formula	case	theory	remark	distance from Ru to C (the 3 nearest C) [Å]	distance from Ru to C (the 4th nearest C) [Å]
4H-SiC	Ru_Si, 4H polytype, hexagonal (h) Si site, charge +1, 1 unpaired electron	PBEsol	rough, as its electronic state depends on the k-points	1.95	1.97